First-principles data

At the r2SCAN+rVV10 level, Sm2Se5O13 (P21/c) shows a valence-band density-of-states effective mass of 4.1 m_e, a hole effective density of states (Nv) at room temperature of 2.1e+20 cm⁻³ and a splitting of the top two valence bands of 0.00 eV.
At the r2SCAN level, MoTiB3 (Cmcm) shows a 3d-projected local density of states at the Fermi level per eV per titanium atom of 0.58, a 4d-projected local density of states at the Fermi level per eV per molybdenum atom of 0.66 and a 2p-projected local density of states at the Fermi level per eV per boron atom of 0.073.